Simulation summary

bilayer of MoSiGeN4 (N-Ge-N-Mo-N-Si-N from the bottom) on MoSi2N4 in AbBcBbA CbBaBbC stacking, stacking sequence read from the bottom up, capital letters denote anions, lattice-matched by strain
functional: DFT (LDA)
remark: not checked against measurements
energy relative to AbBcBbA BaAcAaB stacking: 38.41 meV per unit cell
vertical distance between the nearest atomic planes of adjacent layers: 3.098 Å
out-of-plane potential difference (top minus bottom, in vacuum): 545.0 mV
wavenumber of the rigid-layer shear mode: 7.5 1/cm
rigid-layer breathing mode frequency: 22.9 1/cm

bilayer of WSiGeN4 (N-Ge-N-W-N-Si-N from the bottom) on MoSi2N4 midway between AbBcBbA BaAcAaB and AbBcBbA CbBaBbC stacking, stacking sequence read from the bottom up, capital letters denote anions, lattice-matched by strain
functional: optB86b-vdW
remark: not checked against measurements
energy relative to AbBcBbA BaAcAaB stacking: 30.30 meV per unit cell
vertical distance between the nearest atomic planes of adjacent layers: 3.026 Å
out-of-plane potential difference (top minus bottom, in vacuum): 552.1 mV